Au3Al2 (R-3m, No. 166), (0001) surface plane, thickness t = 10.3 Å by hybrid DFT (HSE06) (remark: doubtful: it includes the strain energy of another functional's geometry) => surface energy 0.9 J/m²